Calculated properties

compound & symmetry & theory & result \\
\hline
Li$_5$BS$_4$ & Pmmn & DFT-r2SCAN & electron density-of-states effective mass 0.99 m₀; conduction band effective density of states N$_c$ at room temperature 2.5e+19 cm⁻³; spacing of the two lowest CBs 0.33 eV; hole effective mass 1.5 m₀; hole DOS effective mass 2.7 m₀; 300 K effective density of valence-band states N$_V$ 1.1e+20 cm⁻³ \\
MnPtTeO$_6$ & P-31c & r2SCAN+U & electron density-of-states effective mass 4.2 m₀; conduction band effective density of states N$_c$ at room temperature 2.2e+20 cm⁻³; spacing of the two lowest conduction bands in the spin channel of the CBM 0.18 eV; hole effective mass 5.2 m₀; hole DOS effective mass 9.5 m₀; 300 K effective density of valence-band states N$_V$ 7.3e+20 cm⁻³ \\
Ca$_3$Fe$_2$TiO$_8$ & P2$_1$ & r2SCAN+U & electron density-of-states effective mass 7.7 m₀; conduction band effective density of states N$_c$ at room temperature 5.3e+20 cm⁻³; spacing of the two lowest conduction bands in the spin channel of the CBM 0.00 eV; hole effective mass 1.7 m₀; hole DOS effective mass 3.0 m₀; 300 K effective density of valence-band states N$_V$ 1.3e+20 cm⁻³ \\
C$_{13}$H$_{17}$BCl$_2$N$_2$ & Cc & r2SCAN+rVV10 & electron density-of-states effective mass 7.2 m₀; conduction band effective density of states N$_c$ at room temperature 4.9e+20 cm⁻³; spacing of the two lowest CBs 0.00 eV; hole effective mass 8.8 m₀; hole DOS effective mass 9.0 m₀; 300 K effective density of valence-band states N$_V$ 6.7e+20 cm⁻³ \\
LiHgI & Cmcm & r2SCAN+rVV10 & electron density-of-states effective mass 1.9 m₀; conduction band effective density of states N$_c$ at room temperature 6.3e+19 cm⁻³; spacing of the two lowest CBs 1.85 eV; hole effective mass 0.79 m₀; hole DOS effective mass 1.8 m₀; 300 K effective density of valence-band states N$_V$ 6.3e+19 cm⁻³ \\
C$_{16}$H$_{14}$N$_4$O$_2$S & P-1 & r2SCAN+rVV10 & electron density-of-states effective mass 6.6 m₀; conduction band effective density of states N$_c$ at room temperature 4.3e+20 cm⁻³; spacing of the two lowest CBs 0.00 eV; hole effective mass 11 m₀; hole DOS effective mass 7.0 m₀; 300 K effective density of valence-band states N$_V$ 4.6e+20 cm⁻³ \\
AgAuHF6 & P1 & DFT-r2SCAN & electron density-of-states effective mass 12 m₀; conduction band effective density of states N$_c$ at room temperature 1.1e+21 cm⁻³; spacing of the two lowest conduction bands in the spin channel of the CBM 1.45 eV; hole effective mass 7.6 m₀; hole DOS effective mass 6.3 m₀; 300 K effective density of valence-band states N$_V$ 4e+20 cm⁻³ \\
PCl5 & P4/n & r2SCAN+rVV10 & electron density-of-states effective mass 4.2 m₀; conduction band effective density of states N$_c$ at room temperature 2.2e+20 cm⁻³; spacing of the two lowest CBs 0.00 eV; hole effective mass 4.9 m₀; hole DOS effective mass 5.5 m₀; 300 K effective density of valence-band states N$_V$ 3.2e+20 cm⁻³ \\
TlAg$_3$ZrSe$_4$ & P-43m & r2SCAN+rVV10 & electron density-of-states effective mass 1.3 m₀; conduction band effective density of states N$_c$ at room temperature 3.7e+19 cm⁻³; spacing of the two lowest CBs 0.68 eV; hole effective mass 0.84 m₀; hole DOS effective mass 2.3 m₀; 300 K effective density of valence-band states N$_V$ 8.9e+19 cm⁻³ \\
Li$_4$Dy$_3$TmS$_8$ & R-3m & DFT-r2SCAN & electron density-of-states effective mass 0.84 m₀; conduction band effective density of states N$_c$ at room temperature 1.9e+19 cm⁻³; spacing of the two lowest CBs 0.02 eV; hole effective mass 0.96 m₀; hole DOS effective mass 2.8 m₀; 300 K effective density of valence-band states N$_V$ 1.2e+20 cm⁻³ \\
ZnBeTe$_2$ & Pmn2$_1$ & r2SCAN+rVV10 & electron density-of-states effective mass 0.68 m₀; conduction band effective density of states N$_c$ at room temperature 1.4e+19 cm⁻³; spacing of the two lowest CBs 0.36 eV; hole effective mass 0.42 m₀; hole DOS effective mass 0.85 m₀; 300 K effective density of valence-band states N$_V$ 2e+19 cm⁻³ \\
BaMgNiH$_4$ & P2$_1$3 & DFT-r2SCAN & electron density-of-states effective mass 3.9 m₀; conduction band effective density of states N$_c$ at room temperature 1.9e+20 cm⁻³; spacing of the two lowest CBs 0.00 eV; hole effective mass 3.1 m₀; hole DOS effective mass 9.3 m₀; 300 K effective density of valence-band states N$_V$ 7.1e+20 cm⁻³ \\
LiCa$_2$LaTe$_4$ & P2/m & r2SCAN+rVV10 & electron density-of-states effective mass 0.68 m₀; conduction band effective density of states N$_c$ at room temperature 1.4e+19 cm⁻³; spacing of the two lowest CBs 1.36 eV; hole effective mass 0.75 m₀; hole DOS effective mass 0.92 m₀; 300 K effective density of valence-band states N$_V$ 2.2e+19 cm⁻³ \\
UO$_2$(IO$_3$)$_2$ & P2$_1$/c & DFT-r2SCAN & electron density-of-states effective mass 26 m₀; conduction band effective density of states N$_c$ at room temperature 3.4e+21 cm⁻³; spacing of the two lowest CBs 0.00 eV; hole effective mass 6.3 m₀; hole DOS effective mass 7.8 m₀; 300 K effective density of valence-band states N$_V$ 5.5e+20 cm⁻³ \\
hexagonal tungsten bronze FeF$_3$ & - & r2SCAN+U & electron density-of-states effective mass 33 m₀; conduction band effective density of states N$_c$ at room temperature 4.7e+21 cm⁻³; spacing of the two lowest conduction bands in the spin channel of the CBM 0.00 eV; hole effective mass 6.9 m₀; hole DOS effective mass 9.2 m₀; 300 K effective density of valence-band states N$_V$ 7e+20 cm⁻³ \\
ordered Cs$_{1.5}$Na$_{0.5}$TcO$_4$ & C2/m & DFT-r2SCAN & electron density-of-states effective mass 13 m₀; conduction band effective density of states N$_c$ at room temperature 1.2e+21 cm⁻³; spacing of the two lowest conduction bands in the spin channel of the CBM 0.37 eV; hole effective mass 16 m₀; hole DOS effective mass 13 m₀; 300 K effective density of valence-band states N$_V$ 1.2e+21 cm⁻³ \\